| Formula | Case | Theory | Remark | Result |
|---|---|---|---|---|
| the reaction SiHOC(CF3)(CHC(CF3)(O))* → SiOC(CF3)(CHC(CF3)(O))* + H* on Rh(100) | - | harmonic transition-state theory on RPBE//rev-vdW-DF2 | further bonds break past the saddle | log10 of the forward rate constant in s⁻¹ (200 °C) 8.9; log10 of the forward rate constant in s⁻¹ (300 °C) 9.7; log10 of the forward rate constant in s⁻¹ (400 °C) 10.2; log10 of the backward rate constant in s⁻¹ (300 °C, per site at unit coverages) 4.4 |
| reaction NiCp(NO)* + H* → Ni(NO)* + CpH* on Al-terminated NiAl(100) | - | harmonic transition-state theory on RPBE//rev-vdW-DF2 | an adsorbate's ring lies on the surface, and has nearly left its metal; only an estimate, as no saddle converged | log10 of the forward rate constant in s⁻¹ (200 °C, per site at unit coverages) -5.6; log10 of the forward rate constant in s⁻¹ (300 °C, per site at unit coverages) -2.2; log10 of the forward rate constant in s⁻¹ (400 °C, per site at unit coverages) 0.2 |
| the reaction Ir(EtCp)(chd)* + O* → Ir(chd)* + cyclo[C(CH2CH3)(O)CHCHCHCH]* on Ir(111) precovered with 5.0 O per nm² | 1.61 nm² cell, chd: 1,3-cyclohexadiene | harmonic transition-state theory on RPBE//rev-vdW-DF2 | an adsorbed state may be short-lived; the path may rise further; only an estimate, as no saddle converged; may be too fast, as any rise to the separated fragments isn't counted | log10 of the forward rate constant in s⁻¹ (200 °C, per site at unit coverages) -4.6; log10 of the forward rate constant in s⁻¹ (300 °C, per site at unit coverages) -1.8; log10 of the forward rate constant in s⁻¹ (400 °C, per site at unit coverages) 0.2 |
| transfer of a N(CH3)2 ligand from adsorbed Mo((CH3)3CN)2(N(CH3)2)2 to the Mo(321) surface, giving Mo((CH3)3CN)2(N(CH3)2)* + N(CH3)2*, with 5.4 Al atoms per nm² already adsorbed | surface cell area 1.67 nm² | harmonic transition-state theory on r2SCAN+rVV10//rev-vdW-DF2 | the same calculation in rev-vdW-DF2 missed its lab check on clean surfaces' barriers; may be too fast, as any rise to the separated fragments isn't counted | log10 of the forward rate constant in s⁻¹ (200 °C) 12.5; log10 of the forward rate constant in s⁻¹ (300 °C) 12.7; log10 of the forward rate constant in s⁻¹ (400 °C) 12.8; log10 of the reaction probability per collision from the gas (300 °C) 0.0 |
| surface step Al(Me-amd)* → Al* + Me-amd* on the mixed Al/Ru-terminated RuAl(110) surface | Me-amd: N,N'-dimethylacetamidinate | harmonic transition-state theory on r2SCAN+rVV10//rev-vdW-DF2 | the same calculation in rev-vdW-DF2 missed its lab check on barriers; DFT didn't follow the whole path; the slab's lower magnetic state isn't used | log10 of the forward rate constant in s⁻¹ (200 °C) 2.6; log10 of the forward rate constant in s⁻¹ (300 °C) 3.9; log10 of the forward rate constant in s⁻¹ (400 °C) 4.8; log10 of the backward rate constant in s⁻¹ (300 °C, per site at unit coverages) 8.6 |
| decomposition of SiH2I2* to SiHI2* + H* over Ni/Si-terminated NiSi(111) in the presence of coadsorbed PF3 (2.6 nm⁻²) | surface cell area 1.16 nm² | harmonic transition-state theory on RPBE//rev-vdW-DF2 | it may split as it lands; the barrier may be too high, as the path starts above the reactants' lowest state; the layer rearranges into a higher form than its reference, and a lower one may exist; the reactant is unbound in this method, so this means little | log10 of the forward rate constant in s⁻¹ (200 °C) 0.8; log10 of the forward rate constant in s⁻¹ (300 °C) 2.8; log10 of the forward rate constant in s⁻¹ (400 °C) 4.2 |
| *SiHF2 → *SiHF + *F on Mo5Si3(110) (Si-terminated) | - | harmonic transition-state theory on r2SCAN+rVV10//rev-vdW-DF2 | the same calculation in rev-vdW-DF2 missed its lab check on barriers | log10 of the forward rate constant in s⁻¹ (200 °C) 0.5; log10 of the forward rate constant in s⁻¹ (300 °C) 2.7; log10 of the forward rate constant in s⁻¹ (400 °C) 4.3; log10 of the backward rate constant in s⁻¹ (300 °C, per site at unit coverages) 8.5 |
| dissociation of SiH2Cl2* into SiHCl2* and H* on the Si-terminated NiSi2(111) surface precovered with 15.6 Si atoms/nm² | surface cell area 1.15 nm² | harmonic transition-state theory on optB88-vdW//rev-vdW-DF2 | the same calculation in rev-vdW-DF2 missed its lab check on clean surfaces' barriers | log10 of the forward rate constant in s⁻¹ (200 °C) 4.7; log10 of the forward rate constant in s⁻¹ (300 °C) 6.1; log10 of the forward rate constant in s⁻¹ (400 °C) 7.0; log10 of the reaction probability per collision from the gas (300 °C) -6.5 |
| elementary step CH3CH2CH3* → CH3CH2CH2* + H* on the Si-terminated ZrSi2(021) surface, axes c < a < b | - | harmonic transition-state theory on RPBE//rev-vdW-DF2 | the barrier may be too low, as DFT didn't follow the whole path; the reactant is unbound in this method, so this means little | log10 of the forward rate constant in s⁻¹ (200 °C) -3.3; log10 of the forward rate constant in s⁻¹ (300 °C) -0.7; log10 of the forward rate constant in s⁻¹ (400 °C) 1.1 |
| reaction HfH(cyclo[CCHCHCHCH])CpCl* → HfHCpCl* + cyclo[CCHCHCHCH]* on Hf/N-terminated HfN(100) | - | harmonic transition-state theory on r2SCAN+rVV10//rev-vdW-DF2 | the same calculation in rev-vdW-DF2 missed its lab check on barriers | log10 of the forward rate constant in s⁻¹ (200 °C) -3.0; log10 of the forward rate constant in s⁻¹ (300 °C) -0.2; log10 of the forward rate constant in s⁻¹ (400 °C) 1.8; log10 of the backward rate constant in s⁻¹ (300 °C, per site at unit coverages) 3.9 |
| the reaction TiBr* → Ti* + Br* on Si/Ti-terminated C54-TiSi2(131) (axes a < b < c) | - | harmonic transition-state theory on RPBE//rev-vdW-DF2 | - | log10 of the forward rate constant in s⁻¹ (200 °C) 4.2; log10 of the forward rate constant in s⁻¹ (300 °C) 5.6; log10 of the forward rate constant in s⁻¹ (400 °C) 6.6; log10 of the backward rate constant in s⁻¹ (300 °C, per site at unit coverages) 11.2 |
| the reaction SiH3N(CH3)2* → N(CH3)2* + SiH3* on Si-terminated CoSi2(111) precovered with 2.7 Me-amd per nm² | 1.49 nm² cell, Me-amd: N,N'-dimethylacetamidinate | harmonic transition-state theory on optB88-vdW//rev-vdW-DF2 | the same calculation in rev-vdW-DF2 missed its lab check on clean surfaces' barriers; an adsorbed state may be short-lived; the layer has a lower arrangement that the search missed; the layer rearranges into a higher form than its reference, and a lower one may exist; only an estimate, as no saddle converged; may be too fast, as any rise to the separated fragments isn't counted | log10 of the forward rate constant in s⁻¹ (200 °C) -2.2; log10 of the forward rate constant in s⁻¹ (300 °C) 0.0; log10 of the forward rate constant in s⁻¹ (400 °C) 1.5 |
| formation of CH2CH2I* and H* from CH3CH2I* on the Ru(0001) slab with Cp preadsorbed at a surface density of 1.9 nm⁻² | surface cell area 1.59 nm² | harmonic transition-state theory on optB88-vdW//rev-vdW-DF2 | the same calculation in rev-vdW-DF2 missed its lab check on clean surfaces' barriers; the saddle is mainly another motion than the bond's breaking; may be too fast, as any rise to the separated fragments isn't counted; a reactant or product has no intact minimum; further bonds break past the saddle | log10 of the forward rate constant in s⁻¹ (200 °C) 12.2; log10 of the forward rate constant in s⁻¹ (300 °C) 12.4; log10 of the forward rate constant in s⁻¹ (400 °C) 12.5 |
| dissociation of adsorbed SiF2I2 into adsorbed SiF2I and I on the Si/Ti-terminated Ti5Si3(0001) surface | - | harmonic transition-state theory on rev-vdW-DF2 | this method missed its lab check on barriers; the program warned about an electronic state; an adsorbate has partly split; it probably has a faster way to split | log10 of the forward rate constant in s⁻¹ (200 °C) 11.1; log10 of the forward rate constant in s⁻¹ (300 °C) 11.4; log10 of the forward rate constant in s⁻¹ (400 °C) 11.6 |
| WOF4* → WOF3* + F* on Cl-precovered, Si-terminated tetragonal WSi2(112) (6.4 Cl/nm²) | surface cell area 1.24 nm² | harmonic transition-state theory on optB88-vdW//rev-vdW-DF2 | the same calculation in rev-vdW-DF2 missed its lab check on clean surfaces' barriers; the surface itself rearranges; the layer has a lower arrangement that the search missed; may include a further rebuilding of the surface; may be too fast, as any rise to the separated fragments isn't counted | log10 of the forward rate constant in s⁻¹ (200 °C) 4.5; log10 of the forward rate constant in s⁻¹ (300 °C) 5.8; log10 of the forward rate constant in s⁻¹ (400 °C) 6.8 |
| reaction Al(CH3)2Cl* → Al(CH3)Cl* + CH3* on Al-terminated θ-CuAl2(001) precovered with 3.8 (Cp) per nm² | surface cell area 1.83 nm² | harmonic transition-state theory on RPBE//rev-vdW-DF2 | the surface itself rearranges; an adsorbed state may be short-lived; the barrier may be far too high, as the path may not begin at the reactant's lowest pose; the layer rearranges into a higher form than its reference, and a lower one may exist; the search may have missed a lower arrangement of the layer; may be too fast, as any rise to the separated fragments isn't counted | log10 of the forward rate constant in s⁻¹ (200 °C) -14.4; log10 of the forward rate constant in s⁻¹ (300 °C) -10.0; log10 of the forward rate constant in s⁻¹ (400 °C) -6.9 |